Simulation summary

| Compound | System | Theory | Remark | Result |
|---|---|---|---|---|
| F-terminated Si(111) with one F per top-layer Si atom | etch step F(g) → F (on the site's own Si), with none of the surface's bonds parted (the first reaction of F• near the Si-Si back bond of (*Si)3SiF), 1.15 nm² slab cell | r2SCAN+rVV10 | this method missed its lab check on barriers; another bond may react more easily; no saddle was found; semilocal DFT tends to lower or remove radicals' barriers | E_TS − E_IS 0.00 eV |
| clean ruthenium (0001) surface | reaction IMe → C5H7N2* + H* (by C-H scission; IMe = 1,3-dimethylimidazol-2-ylidene), in-plane cell area 1.01 nm² | RPBE//r2SCAN+rVV10 | r2SCAN+rVV10 missed its lab check on barriers | activation barrier relative to the adsorbed state 0.21 eV; apparent barrier (transition state vs. separated reactants) -0.56 eV |
| alpha-cristobalite SiO2 (101) surface, single silanol coverage 4.9 /nm² | reaction O-AlCl2* + H2O + H2O → O-AlCl(OH)* + HCl + H2O (co-reactant's ligand exchange; following O-H* + AlCl3 → O-AlCl2* + HCl; the grafted Al is bonded to one O and one OH of the surface), in-plane supercell area 1.63 nm² | r2SCAN+rVV10 | this method missed its lab check on barriers; a lower path may exist; the saddle covers only part of the step | E_a from the adsorbed state 1.32 eV; apparent activation energy (TS relative to the separated reactants) -0.33 eV; reverse barrier height with respect to the products in their adsorbed state 0.40 eV; effective energy barrier including the desorption step (largest climb from any state to any later state) 1.78 eV |
| Cl-terminated Si0.5Ge0.5(100)-(2×1) surface with one Cl per dimer atom | etch step (*Si)SiCl3 + Cl(g) → *Si• + SiCl4(g) (Cl• breaking the last Si-Si back bond; once the site has reacted with 2 Cl2), 1.22 nm² slab cell | r2SCAN+rVV10 | this method missed its lab check on barriers; includes the strain of a crowded layer; one random arrangement of the alloy; semilocal DFT tends to lower or remove radicals' barriers | E_a from the adsorbed state 0.46 eV |
| amorphous Al2O3 with 7.2 OH/nm² | reaction O-H* + SiPh(OMe)3 → O-SiPh(OMe)2* + MeOH (SiPh(OMe)3 = trimethoxy(phenyl)silane), in-plane cell area 2.22 nm² | optB88-vdW//r2SCAN+rVV10 | r2SCAN+rVV10 missed its lab check on barriers; a higher saddle may lie on the way; a lower path may exist; an unconfirmed saddle; one patch of a glass that a learned potential made; the saddle may be that of another motion; the slab has a lower form | activation barrier relative to the adsorbed state 0.40 eV; apparent barrier (transition state vs. separated reactants) -1.43 eV |
| amorphous Si3N4 with 4.3 NH2 and 4.3 NH per nm² | reaction N-H* + SiMe2(nOct)(NMe2) → N-SiMe2(nOct)* + HNMe2 (SiMe2(nOct)(NMe2) = (dimethylamino)dimethyl(octyl)silane), 2.33 nm² cell | optB88-vdW//r2SCAN+rVV10 | r2SCAN+rVV10 missed its lab check on barriers; its edge-sharing tetrahedra may be unusually reactive; one patch of a glass that a learned potential made; the slab has a lower form | activation barrier relative to the adsorbed state 1.45 eV; apparent barrier (transition state vs. separated reactants) 0.11 eV |
| bare Cu(100) | etch step NF3(g) → F (on 2 Cu) + NF2 (on 3 Cu) (NF3 breaking its N-F bond), 1.01 nm² cell | RPBE//r2SCAN+rVV10 | not checked against measurements | E_a from the adsorbed state 0.25 eV; energy of the transition state relative to the isolated reactants 0.61 eV; activation barrier in the reverse direction 1.87 eV; highest overall barrier between any state and a later state on the energy profile 0.61 eV |
| clean TiN(100) surface | reaction MoCl5 → MoCl4* + Cl* at a full inhibitor layer of thiophene (bound by thiophene → C4H3S* + ½ H2; 3.9 per nm²), less one molecule per cell,, in-plane cell area 1.78 nm² | rev-vdW-DF2//r2SCAN+rVV10 | not checked against measurements | activation barrier relative to the adsorbed state 0.40 eV |
| Ge(100)-2×1 covered by OH and H (one each per dimer), same-side OH arrangement along the dimer row | reaction O-H* + ZrCl4 → O-ZrCl3* + HCl (first ligand exchange), in-plane supercell area 1.28 nm² | RPBE//r2SCAN+rVV10 | r2SCAN+rVV10 missed its lab check on barriers | E_a from the adsorbed state 0.76 eV; apparent activation energy (TS relative to the separated reactants) 0.65 eV; reverse barrier height with respect to the products in their adsorbed state 0.23 eV; effective energy barrier including the desorption step (largest climb from any state to any later state) 0.76 eV |
| GaAs(110) surface without adsorbates | reaction Be (adatom) + Ga (top layer) → Be (top layer) + Ga (adatom) (an adatom's exchange into the top layer), in-plane supercell area 1.35 nm² | HSE06-D3(BJ)//r2SCAN+rVV10 | not checked against measurements | energy barrier 0.31 eV; ΔE‡_rev 1.16 eV |
| amorphous HfO2 surface with 6.7 F atoms per nm² | reaction F* + BuSH → SBu* + HF (BuSH = butanethiol), in-plane cell area 1.19 nm² | ωB97M-V//r2SCAN+rVV10 | r2SCAN+rVV10 missed its lab check on barriers; includes a rearrangement of the surface; one patch of a glass that a learned potential made; the slab has a lower form | activation barrier relative to the adsorbed state 1.33 eV |
| clean molybdenum (110) surface | reaction Mo(NtBu)2(NMe2)2 → Mo(NtBu)2(NMe2)* + NMe2* (Mo(NtBu)2(NMe2)2 = bis(tert-butylimido)bis(dimethylamido)molybdenum), in-plane cell area 1.54 nm² | optB88-vdW//r2SCAN+rVV10 | r2SCAN+rVV10 missed its lab check on barriers | activation barrier relative to the adsorbed state 0.63 eV; apparent barrier (transition state vs. separated reactants) -4.02 eV |